Hg3BeSe4 in I-42m, No. 121 | r2SCAN+rVV10 | calculated least direct gap 0.30 eV | calculated band gap with spin-orbit coupling 0.20 eV
Ho2NiB4O10 in P21/c, No. 14 | r2SCAN+U (remark: 4f levels left out) | calculated least direct gap 4.35 eV
KLi4NbO5 in P-1, No. 2 | DFT-r2SCAN | calculated least direct gap 4.51 eV
Ca11(CN2)2N6 in P42/mnm | DFT-r2SCAN | calculated least direct gap 1.14 eV
ordered Cd0.5Zn0.5Te in R3m, No. 160 | r2SCAN+rVV10 | calculated least direct gap 1.24 eV | calculated band gap with spin-orbit coupling 0.97 eV
TlCuZrS3 in Cmcm, No. 63 | DFT-r2SCAN | calculated least direct gap 0.90 eV | calculated band gap with spin-orbit coupling 0.88 eV
CuAuF6 in R-3, No. 148 | DFT-r2SCAN | calculated least direct gap 0.43 eV | calculated band gap with spin-orbit coupling 0.24 eV
LuWO4Cl in P-1, No. 2 | DFT-r2SCAN | calculated least direct gap 4.13 eV | calculated band gap with spin-orbit coupling 3.84 eV
KCu(CO3)F in Pmc21, No. 26 | DFT-r2SCAN | calculated least direct gap 1.34 eV
AgCuIn2Te4 in I-4, No. 82 | r2SCAN+rVV10 | calculated least direct gap 0.47 eV | calculated band gap with spin-orbit coupling 0.27 eV
BaVO2(AsO4) in P21/c, No. 14 | DFT-r2SCAN | calculated least direct gap 3.07 eV
La3BO3N2 in Pnma | DFT-r2SCAN | calculated least direct gap 1.50 eV